1. Mo3ReS8 in P-6m2, no. 187: WC average DOS within approximately ±0.4 eV of the Fermi level 0.249 states/eV per atom
2. Mg6O4SeS in P-3m1, no. 164: WC average DOS within approximately ±0.4 eV of the Fermi level 0.045 states/eV per atom
3. TiMo2SnS8 in C2/m, +2.25% uniaxial strain along [100]: r²SCAN average DOS within approximately ±0.4 eV of the Fermi level 0.463 states/eV per atom
4. TaRu6N7 in R-3, no. 148: optB88-vdW (remark: doubtful: the average over energy may be far from the value at the Fermi level itself, and can even change the other way) average DOS within approximately ±0.4 eV of the Fermi level 0.493 states/eV per atom
5. WReS4 in P2_1/m, no. 11: LAK average DOS within approximately ±0.4 eV of the Fermi level 0.282 states/eV per atom
6. HfZr3Ti2N6 in Amm2, no. 38: PBEsol average DOS within approximately ±0.4 eV of the Fermi level 0.363 states/eV per atom
7. Ti7NbN8 in C2/m, no. 12: PBEsol average DOS within approximately ±0.4 eV of the Fermi level 0.417 states/eV per atom, polycrystalline shear modulus in the Voigt-Reuss-Hill approximation 193.7 GPa, Young's modulus (Voigt–Reuss–Hill average) 479.4 GPa
8. Sc2Nb2AuAg in P-1, P-1 order: PBE average DOS within approximately ±0.4 eV of the Fermi level 0.794 states/eV per atom, energy relative to the Cm ordering -6.409 meV/atom
9. CoPtNi2Si4 in P2_1/m, no. 11, -0.8% biaxial strain in the (001) plane: PBE average DOS within approximately ±0.4 eV of the Fermi level 0.309 states/eV per atom, strain energy Es 1.619 meV/atom, average in-plane stress (tensile positive) -2.515 GPa
10. AuCdSn2 in P-6m2, no. 187, P-6m2 order with 25% unlike pairs: PBE average DOS within approximately ±0.4 eV of the Fermi level 0.435 states/eV per atom
11. Hf4AlN3 in P6_3/mmc, no. 194, +1% biaxial strain in the (0001) plane: PBEsol average DOS within approximately ±0.4 eV of the Fermi level 0.237 states/eV per atom
12. PbSi2 in P3m1, no. 156: PBEsol+SOC average DOS within approximately ±0.4 eV of the Fermi level 0.195 states/eV per atom
13. ZrTiV2O8 in C222, no. 21: LDA average DOS within approximately ±0.4 eV of the Fermi level 0.425 states/eV per atom, spin polarisation in the vicinity of the Fermi level 86.96 %, maximum atom-resolved spin moment 1.020 μB
14. HfV4S5Se5 in P3m1, no. 156, at 2 GPa: optB86b-vdW average DOS within approximately ±0.4 eV of the Fermi level 0.625 states/eV per atom, spin polarisation in the vicinity of the Fermi level 14.09 %, maximum atom-resolved spin moment 0.746 μB
15. WMoP2I2 in Pmc21, at 4 GPa: optB88-vdW average DOS within approximately ±0.4 eV of the Fermi level 0.595 states/eV per atom
16. W2NbMoGe2Si6 in Pm, no. 6, +2% biaxial strain in the (001) plane, other dimensions held: PBE average DOS within approximately ±0.4 eV of the Fermi level 0.243 states/eV per atom